Simulation summary

Calculations on Mo2Mn2VCo intermetallic (C2/m) with r2SCAN+rVV10 yield a V/N of 12.4 Å3/atom.
Calculations on oxygen incorporated on the nitrogen sublattice (site 3 of 7) in yttrium scandium indium nitride (Y2Sc3In2N7) (R3m) (1 in 21) with GGA-PBEsol (remark: doubtful: it relaxed to a cell whose proportions differ from the given one's by over 8%) yield a ΔE_sub of -2.96 eV.
With r²SCAN, we obtain for ZnCrAlS4 (Imma) a largest local magnetic moment (spin contribution) of 2.872 μ_B.
With rev-vdW-DF2, we obtain for selenium incorporated on the sulfur sublattice (site 2 of 2) in ZrPt2S2Te4 (P3m1) (1 in 8) a ΔE_sub of -0.06 eV.
Calculations on the (110) surface plane of Mg3Pd2In intermetallic (P4/mmm) (8.7 Å film) with HSE yield a work function of 4.00 eV.
Calculations on germanium incorporated on the tin sublattice in Cu2HgSnSSe3 (Cm) (1 in 4) with GGA-PBEsol yield a ΔE_sub of 0.21 eV.
Calculations on a neutral Lu vacancy in LuPO4 (I41/a) (24-atom cell) with r²SCAN yield a total spin magnetic moment of the cell of 3 μ_B and a largest local magnetic moment (spin contribution) of 0.360 μ_B.
Calculations on the (11-20) surface plane of barium bismuth iodide (Ba2BiI) (R-3m) (12.6 Å film) with LDA (VWN) (remark: doubtful: it includes the strain energy of another functional's geometry) yield a γ_surf of 0.53 J/m^2.
With HSE, we obtain for a neutral platinum-on-rhodium antisite in Rh4Pt intermetallic (I4/m) (30-atom cell, Pt-rich) (remark: doubtful: it includes the strain energy of another functional's geometry) a defect formation enthalpy ΔHf of -0.06 eV.
Calculations on the (11-20) surface plane of uranium lanthanum oxide (ULa2O6) (P-3m1) (3.9 Å film) with r2SCAN+rVV10 yield a γ_surf of 0.90 J/m^2.
With r²SCAN, we obtain for a neutral zirconium vacancy in ZrAgZnSn intermetallic (Pmmm) (32-atom cell, from the pure elements) a defect formation enthalpy ΔHf of 2.30 eV.
With BLYP, we obtain for strontium technetium oxide (SrTcO3) (C2/m) a harmonic mean of the directional hole effective masses of 2.211 m_0.